DFT results

r²SCAN+rVV10 run on CaAl4O7 (C2/c) finished: D_calc = 2.92 g cm⁻³, E_hull (compound itself excluded from the hull) = 29 meV per atom, E_coh = 6.44 eV per atom [experimental value: density = 2.86 g/cm³ (monoclinic)]
r²SCAN+rVV10 run on cubic pyrochlore Pb2Ta2O7 finished: bulk modulus = 176 GPa
r2SCAN run on Ba5Sc6O14 (Cmc21) finished: magnetic moment = 0.00 μB per atom
r2SCAN run on Ho14Si3As13 (P-3m1) finished: volume = 23.5 Å3/atom
HSE06 run on LiMgCd2ZnInS6 (P2/m) finished: calculated direct band gap = 2.65 eV, calculated band gap including spin-orbit coupling = 2.63 eV
r2SCAN run on NbPd17Au7Zn11Al12 (P3m1) finished: magnetic moment = 0.00 μB per atom
r2SCAN run on ZrPt8Be4 (310) (I4/mmm) finished: surface energy = 1.79 J m⁻²
r2SCAN run on ThTiO4 (I41/amd) finished: volume = 14.9 Å3/atom